Computed values

1. Lu₂Ru₁.₅Ti₀.₅O₇ in Fd-3m, statistically disordered mixed crystal: r2SCAN meta-GGA ΔHf -2.71 eV atom⁻¹
2. Sr₂.₂₅Ca₀.₇₅SiO in Pnma, statistically disordered mixed crystal: r2SCAN+rVV10 ΔHf -1.55 eV atom⁻¹
3. Pr₃AsS₅Cl₂ in Cc: r2SCAN meta-GGA ΔHf -1.98 eV atom⁻¹
4. Al0.5Ir0.5F3 in R-3c, random alloy: r2SCAN meta-GGA ΔHf -2.67 eV atom⁻¹
5. Fe0.75Sn0.25Pt3 in Pm-3m, random alloy: r2SCAN meta-GGA ΔHf -0.31 eV atom⁻¹
6. Y5W2O12 in C2/m: r2SCAN+U ΔHf -3.38 eV atom⁻¹
7. Cu₅Zn₂Ga₂ in C2/m: r2SCAN meta-GGA ΔHf -0.07 eV atom⁻¹
8. CuMgVO₄ in Cmcm: r2SCAN meta-GGA ΔHf -2.28 eV atom⁻¹